Simulation summary

1. ordered GaTe0.5Se0.5 (space group #160): PBE+D3(BJ) unit-cell parameter a 3.939 angstrom, unit-cell edge length c 24.30 angstrom, theoretical density 5.278 g/cm^3, nearest-neighbor distance averaged over all atoms 2.517 angstrom, average interlayer distance d 8.100 angstrom
2. (11-20)-oriented wurtzite beryllium oxide surface, 10.8 Å film: PBEsol ionization potential (IP) 7.4 eV
3. (001)-oriented TiCoSi surface (space group #62), 10.2 Å film: r2SCAN (remark: doubtful: it includes the strain energy of another functional's geometry) specific surface energy 2.9 J/m2
4. Sn2CGe (space group #160), neutral Sn monovacancy (VSn) (3-fold site), 28-atom cell, from the pure elements: PET-OMAD-S (machine-learned potential) formation enthalpy 2.8 eV
5. InGaSe2 (space group R3m), sheet, 4 layers: HSE03 (remark: doubtful) ionization potential (IP) 5.9 eV
6. BNbO4 (space group #141): PBEsol unit-cell parameter a 6.220 angstrom, unit-cell edge length c 5.477 angstrom, theoretical density 5.257 g/cm^3, nearest-neighbor distance averaged over all atoms 1.565 angstrom, shortest interatomic distance 1.470 angstrom; vs expt.: a = 6.214, c = 5.476 Å (zircon type), density 5.27 g/cm³ (zircon type, X-ray density)
7. ordered PbTe0.25S0.75 (space group #221): PET-OMat-S (machine-learned potential) (remark: doubtful: the cell and its end members may not have kept one structure) excess enthalpy over a mechanical mixture of Fm-3m PbS and Fm-3m PbTe 65.84 meV atom⁻¹
8. NbWS4, sheet: PBEsol formation energy -1.1 eV/atom
9. K2CaC2O6 (space group C2/m), neutral K vacancy, 33-atom cell, from the pure elements: r2SCAN formation enthalpy 4.5 eV
10. Pd2Ni3 (space group #71): PBEsol unit-cell parameter a 2.628 angstrom, b lattice parameter 3.511 angstrom, unit-cell edge length c 13.28 angstrom, theoretical density 10.54 g/cm^3, nearest-neighbor distance averaged over all atoms 2.466 angstrom, shortest interatomic distance 2.381 angstrom
11. nickel monoaluminide (space group #166): PBEsol average DOS within approximately ±0.2 eV of the Fermi level 0.392 states/eV per atom, Fermi-surface average of vF 6.422 10⁵ m/s
12. (001)-oriented Cu2As surface (space group #129), 17.8 Å film: PBE+D3(BJ) WF 4.6 eV
13. iron(II) sulfide (space group #129), sheet, 1 layer: PBE WF 4.8 eV
14. (11-20)-oriented TiWTaC3 surface (space group #156), 6.2 Å film: PBEsol theoretical band gap 0.0 eV
15. Zr2TiN3 (space group P-3m1), (10-10) surface, 8.2 Å film: PBEsol specific surface energy 2.9 J/m2
16. (11-20)-oriented SrCd2Sb2 surface (space group #164), 4.8 Å film: PBEsol ionization potential (IP) 4.4 eV
17. PbSiGe10 (space group #1): PBEsol excess enthalpy over a mechanical mixture of P21 PbGe5 and P21 SiGe5 14.57 meV atom⁻¹
18. Ca3As2O8 (space group R-3m): PBEsol+D3(BJ) V/N 12 Å³ per atom
19. B2 BeCo: WC net magnetic moment μ 0.2 μ_B/atom
20. lead sulfide, sheet: HSE06@PBE ionization potential (IP) 4.8 eV
21. HInO2 (space group Pmn21), (100) surface, 10.0 Å film: r2SCAN vertical distance between the film's topmost and bottommost nuclei 8.621 angstrom, shortest interatomic distance 1.016 angstrom
22. C15 HfNi2, Pd on the Ni site (PdNi), 1 in 16: vdW-DF-cx (remark: doubtful: it includes the strain energy of another functional's geometry) ΔE_sub 0.1 eV
23. (11-20)-oriented Ge3C surface (space group #156), 5.4 Å film: PBEsol specific surface energy 0.6 J/m2
24. (11-20)-oriented ordered In0.5Ga0.5Sb surface (space group #156), 4.5 Å film: vdW-DF-cx ionization potential (IP) 5.0 eV